Computed values

Within r²SCAN+rVV10//rev-vdW-DF2, the reaction CCO* → CO* + C* on Ru(0001) (remark: the same calculation in rev-vdW-DF2 missed its lab check) is found to have an activation barrier from the adsorbed reactant of 0.31 eV.